diffusion of the interstitial H along the coincidence interface of B20 CoSi(001) with Ti-terminated TiN(111), matched at 6:15 surface cells, rotated by 0°, TiN strained by 1.5% and -2.4%
functional: DFT (r2SCAN)
remark: this method missed its lab check; an idealized interface; the host has moments that may be an artifact; not relaxed in its magnetic state; r2SCAN probably overstates its magnetism; the interface was relaxed in a higher electronic state
defect segregation energy with respect to bulk CoSi (negative = bound): -1.19 eV

diffusion of the Si self-interstitial along the coincidence interface of B20 CoSi(001) with Ti(0001), matched at 6:15 surface cells, rotated by 0°, Ti strained by 3.4% and -0.5%
functional: RPBE
remark: the same calculation in r2SCAN missed its lab check; an idealized interface; metastable, as the host can rebuild around the defect; not relaxed in its magnetic state; the defect's lowest form includes an antisite, and might come apart; the interface was relaxed in a higher electronic state
defect segregation energy with respect to bulk CoSi (negative = bound): -5.23 eV